Computed values

Within r2SCAN, cubic Fe₃InRh₄ (space group #229) is found to have a relative gain in the moments on expanding the lattice by 1% in volume of 0.24 %.

Within r2SCAN, cubic Co₆PtRh (space group #225) is found to have a relative gain in the moments on expanding the lattice by 1% in volume of 0.38 %.